DFT results

SevenNet-l3i5 (machine-learned potential) run on Mg3ZnO4 [R-3m], neutral O interstitial, 32-atom cell, from the pure elements finished: E_form = 2.48 eV
PBE+D3 run on GaAl3N4 [P3m1] (remark: doubtful: it includes the strain energy of another functional's geometry) finished: E_f = -1.29 eV per atom
MACE-MPA-0 (machine-learned potential) run on Au3CuSn4 [P-3m1] finished: isotropic shear modulus μ (Hill approximation) = 16.85 GPa, polycrystalline Young's modulus (Hill) = 46.86 GPa, C11 = 89.68 GPa, C12 = 67.63 GPa, C13 = 53.21 GPa, C33 = 114.8 GPa
PET-MAD-S 1.6 (machine-learned potential) run on In3GaAsN3 [Pm] finished: isotropic shear modulus μ (Hill approximation) = 41.21 GPa, polycrystalline Young's modulus (Hill) = 109.8 GPa, highest Gamma-point phonon wavenumber of the calculated cell = 593.8 1/cm, energy of mixing ΔE_mix (reference states: In₃GaN₄ and In₃GaAs₄, both in space group Pm) = 209.7 meV atom⁻¹
PBE+D3(BJ) run on Mo2SSe3 [P2/m], sheet, 3 layers (remark: doubtful) finished: valence band maximum below the vacuum level = 4.80 eV
MACE-MPA-0+D3(BJ) (machine-learned potential) run on Na₅Cl₃Br₂ [C2/m, No. 12] (remark: without LO-TO splitting) finished: top zone-centre optical mode = 187 1/cm
DFT-r2SCAN run on Ge₃Si₂ [P1, No. 1], As replacing Ge (site 2 of 6), 1 in 18 finished: theoretical largest Eg near the Fermi energy = 0.678 eV, theoretical electronic gap between occupied and empty levels = 0.000 eV [measured: Si0.4Ge0.6 (alloy, amorphous): optical gap = 1.41 eV (film, hydrogenated alloy)]
SCAN run on AlCuNi [P3m1, No. 156] finished: density of states N(E) averaged over approximately EF ± 0.2 eV = 0.518 states/eV per atom, average vF = 5.078 10⁵ m/s